| Formula | System | Functional | Remark | Result |
|---|---|---|---|---|
| bare NiAl(110) | surface Ni atom (bonded to 6 Al and 4 Ni, and to F of the adsorbate; 0.2 Å below the adsorbate-free surface's top heavy atom; one of 2 alike) beside reacted SF4 (split into S (on Al and Ni), 2 × F (on Al and Ni) and 2 × F (on Al)), coverage 1.08 per nm² | RPBE ΔSCF on r2SCAN+rVV10 geometries | its lab check passed, but had no case like this; other products may be lower | nickel 2p3/2 electron binding energy below the Fermi level after calibration against a single experimental peak 852.29 eV; binding energy offset of the nickel 2p3/2 photoemission peak from the substrate's own peak -0.58 eV |
| bare NiSi(010), in the setting Pnma, whose b is the shortest axis | surface Ni atom (bonded to H and 5 Si, and to Si of the adsorbate; 0.2 Å above the adsorbate-free surface's top heavy atom) beside intact adsorbed trisilylamine, coverage 0.89 per nm² | RPBE ΔSCF on r2SCAN+rVV10 geometries | its lab check passed, but had no case like this; the thin slab distorts; the surface is metastable, as it has a lower form; partly dissociated, with a bond stretched by over 18%; its calibration, in a metal, may not carry over; at best metastable, as a reacted form is lower | nickel 2p3/2 electron binding energy below the Fermi level after calibration against a single experimental peak 853.14 eV |